Simulation summary

SnPb2S3 (space group Imm2) by r2SCAN+rVV10 → average Bader charge of Pb 1.04 e, average Bader charge of Sn 1.06 e, average Bader charge of S -1.05 e
Mg3Fe3(AsO4)4 (space group P21/c) by r2SCAN+U → energy above the hull (EAH) 51 meV per atom, D_calc 4.08 g/cm3
IrYO4 (space group P2_1/c) by r2SCAN shifted to the HSE06 gap → static refractive index n(0) 3.29, ε_∞ 10.8, n at 589 nm 3.47, birefringence in the long-wavelength limit 0.480, refractive-index anisotropy at 589 nm 1.225, direct absorption onset at α = 1 μm⁻¹ 1.31 eV
K2NiZr2F12·6H2O (space group P21/c) by r2SCAN+U → first-neighbor distance r(O–H) 0.97 Å, first-neighbor distance r(H–F) 1.63 Å, first-neighbor distance r(Zr–F) 1.98 Å, first-neighbor distance r(Ni–O) 2.06 Å, first-neighbor distance r(K–F) 2.64 Å
SnY3B (space group Pm-3m) by DFT-r2SCAN → volume per atom 25.3 Å³ per atom
Fr3RbSe2 (space group P-4m2) by DFT-HSE06 → calculated bandgap energy 2.10 eV
YLaS2 (space group R-3m) by DFT-r2SCAN → formation energy -2.35 eV per atom
TiIBr2 (space group Amm2) by r2SCAN+U+rVV10 → splitting between the top valence band and the next same-spin band 0.00 eV
Ir2CoScB2 (space group Cmmm) by DFT-r2SCAN → avg. Bader vol. (Sc) 10.4 Å^3, avg. Bader vol. (Co) 10.8 Å^3, avg. Bader vol. (Ir) 17.8 Å^3, avg. Bader vol. (B) 7.1 Å^3
Cs3PaPu2Te6 (space group C2/m) by r2SCAN+rVV10 → first-neighbor distance r(Pa–Te) 3.12 Å, first-neighbor distance r(Pu–Te) 3.20 Å, first-neighbor distance r(Cs–Te) 3.78 Å
AuPd2Ti (space group Pmmn) by DFT-r2SCAN → R(450 nm) 54 %, R(550 nm) 54 %, R(633 nm) 59 %, R(650 nm) 60 %
ScY2Ca (space group R3m) by DFT-r2SCAN → ratio of absorption cross-section to particle volume for a small sphere suspended in water at wavelengths of 400 to 700 nm 26 μm²/μm³, ratio of absorption cross-section to particle volume for a small sphere suspended in water at wavelengths of 700 to 1350 nm 6.2 μm²/μm³